When a single gas-phase pair of neutral Ne and Ca atoms (lowest state found, positive when the dipole vector (− to +) points toward Ca) is calculated with scalar-relativistic r2SCAN, the dipole moment with the atoms 0.9 Å apart is 0.43 D, the dipole moment with the atoms 1 Å apart is -0.34 D, the dipole moment with the atoms 1.1 Å apart is -0.79 D, the dipole moment with the atoms 1.2 Å apart is -1.01 D, the dipole moment with the atoms 1.3 Å apart is -1.16 D and the dipole moment with the atoms 1.4 Å apart is -1.27 D.

When a single gas-phase pair of neutral Cd and Sb atoms (lowest state found, positive when the dipole vector (− to +) points toward Sb) is calculated with scalar-relativistic r2SCAN, the dipole moment with the atoms 0.8 Å apart is 0.66 D, the dipole moment with the atoms 0.9 Å apart is -6.15 D, the dipole moment with the atoms 1 Å apart is 0.71 D, the dipole moment with the atoms 1.1 Å apart is 0.13 D, the dipole moment with the atoms 1.2 Å apart is -0.29 D and the dipole moment with the atoms 1.3 Å apart is -0.10 D.

We ran ωB97M-V without VV10//ωB97X-D3(BJ) on gaseous BCl3(PH3) (name: trichloro(phosphine)boron) and found that its μ$_{tot}$ is 5.57 D.

When a single gas-phase pair of neutral Cu and Ag atoms (lowest state found, positive when the dipole vector (− to +) points toward Ag) is calculated with scalar-relativistic r2SCAN, the dipole moment with the atoms 0.3 Å apart is 0.32 D, the dipole moment with the atoms 0.35 Å apart is 0.15 D, the dipole moment with the atoms 0.4 Å apart is 1.12 D, the dipole moment with the atoms 0.45 Å apart is 2.07 D, the dipole moment with the atoms 0.5 Å apart is -0.36 D and the dipole moment with the atoms 0.6 Å apart is 0.51 D.

We ran PBE0-D3(BJ) on gaseous AsMe2(NMe2) and found that its molecular dipole is 1.03 D, its HOMO level is -6.16 eV, its theoretical frontier orbital energy gap is 5.94 eV, its ZPVE is 409.4 kJ/mol, its standard molar entropy at 298 K is 401 J/(mol K) and its harmonic wavenumber of the most intense infrared absorption is 3042 cm⁻¹.

When gaseous CoFCl (name: chlorofluorocobalt) is calculated with ωB97M-V without VV10//ωB97X-D3(BJ), the μ$_{tot}$ is 0.03 D.

We ran scalar-relativistic r2SCAN on a single gas-phase pair of neutral Ge and Y atoms (lowest state found, positive when the dipole vector (− to +) points toward Y) and found that its dipole moment with the atoms 0.7 Å apart is 3.71 D, its dipole moment with the atoms 0.8 Å apart is 4.75 D, its dipole moment with the atoms 0.9 Å apart is 5.01 D, its dipole moment with the atoms 1 Å apart is 5.11 D, its dipole moment with the atoms 1.1 Å apart is 5.13 D and its dipole moment with the atoms 1.2 Å apart is 5.13 D.

We ran PBE0-D3(BJ) on gaseous Ge(triaz)2 (triaz: 1,3-diisopropyltriazenido) and found that its molecular dipole is 0.34 D, its HOMO level is -5.92 eV, its theoretical frontier orbital energy gap is 5.24 eV, its ZPVE is 1075.7 kJ/mol, its standard molar entropy at 298 K is 682 J/(mol K) and its harmonic wavenumber of the most intense infrared absorption is 3132 cm⁻¹.

We ran scalar-relativistic r2SCAN on a single gas-phase pair of neutral Cs and Pt atoms (lowest state found, positive when the dipole vector (− to +) points toward Pt) and found that its dipole moment with the atoms 0.9 Å apart is 0.34 D, its dipole moment with the atoms 1 Å apart is -1.20 D, its dipole moment with the atoms 1.1 Å apart is -2.47 D, its dipole moment with the atoms 1.2 Å apart is -3.11 D, its dipole moment with the atoms 1.3 Å apart is -3.35 D and its dipole moment with the atoms 1.4 Å apart is -3.50 D.

We ran rev-vdW-DF2 on gaseous Sc(acac)3 (from the crystal with space group Pbca, 8 formula units per primitive cell, hypothetical packing copied from the V analogue) and found that its total dipole moment μ$_{tot}$ is 0.01 D, its harmonic frequency of the softest vibrational mode is 10 cm⁻¹ and its ⟨Sc–O⟩ is 2.100 Å.

We ran PBE0-D3(BJ) on gaseous Rh(acac)3 (acac: acetylacetonate) and found that its magnitude of the electric dipole moment, μ is 0.03 D, its HOMO energy is -6.10 eV, its theoretical HOMO-LUMO gap (E$_{LUMO}$ − E$_{HOMO}$) is 5.16 eV, its zero-point vibrational energy is 898.0 kJ/mol and its standard molar entropy at 298 K is 684 J/(mol K).

When gaseous SiH3Et (name: ethylsilane) is calculated with ωB97M-V without VV10//ωB97X-D3(BJ), the μ$_{tot}$ is 0.87 D.

We ran scalar-relativistic r2SCAN on an isolated pair of neutral Co and Lu atoms (lowest electronic state found, positive if the Lu end is positive) and found that its dipole moment with the atoms 0.3 Å apart is -1.31 D, its dipole moment with the atoms 0.35 Å apart is 0.41 D, its dipole moment with the atoms 0.4 Å apart is -0.62 D, its dipole moment with the atoms 0.45 Å apart is -0.17 D, its dipole moment with the atoms 0.5 Å apart is 0.04 D and its dipole moment with the atoms 0.6 Å apart is 0.40 D.

When gaseous WF5(NEtMe) is calculated with PBE0-D3(BJ), the molecular dipole is 5.64 D, the HOMO level is -8.19 eV, the theoretical frontier orbital energy gap is 4.47 eV, the ZPVE is 322.2 kJ/mol, the standard molar entropy at 298 K is 484 J/(mol K) and the harmonic wavenumber of the most intense infrared absorption is 679 cm⁻¹.

When gaseous c-C4H2F6 (name: 1,1,2,2,3,3-hexafluorocyclobutane) is calculated with ωB97M-V without VV10//ωB97X-D3(BJ), the μ$_{tot}$ is 2.24 D and the orientationally averaged static electronic polarizability is 7.63 Å3.

When gaseous InMe2(SiCl3) (name: dimethyl(trichlorosilyl)indium) is calculated with ωB97M-V without VV10//ωB97X-D3(BJ), the μ$_{tot}$ is 3.29 D.